Computed values

Ca$_{4}$Ir (Pm-3m), Co dopant on an Ir site, 1/8 substitution
functional: r²SCAN
density of states within about 0.4 eV of the Fermi level: 0.632 states/eV per atom

CrPt$_{2}$Pd (P4/mmm), neutral Cr vacancy, 32-atom host supercell
functional: GGA-PBEsol
density of states within about 0.4 eV of the Fermi level: 1.191 states/eV per atom
spin polarisation near the Fermi level: 47.98 %
net spin moment of the cell: 16.57 μB
largest spin moment on one atom: 2.721 μB

AgIn$_{2}$ (Fm-3m)
functional: HSE06
remark: doubtful
density of states within about 0.4 eV of the Fermi level: 0.312 states/eV per atom

Hf5Ti2C7 (P-1)
functional: MS-PBEl
density of states within about 0.4 eV of the Fermi level: 0.143 states/eV per atom

MgPdNiIn (F-43m), Cu dopant on a Pd site, with 25% copper
functional: HSE06
density of states within about 0.4 eV of the Fermi level: 0.325 states/eV per atom

Pt$_{7}$Sn (Fm-3m), neutral Pt vacancy (next to 12 Pt), 32-atom host supercell
functional: HSE06
density of states within about 0.4 eV of the Fermi level: 0.736 states/eV per atom

WPd12 (Im-3), neutral C interstitial, 26-atom cell
functional: r²SCAN+SOC
density of states within about 0.4 eV of the Fermi level: 0.833 states/eV per atom

TiCoNi$_{6}$ (P4/mmm)
functional: HSE06
density of states within about 0.4 eV of the Fermi level: 0.287 states/eV per atom
spin polarisation near the Fermi level: -43.91 %
largest spin moment on one atom: 2.307 μB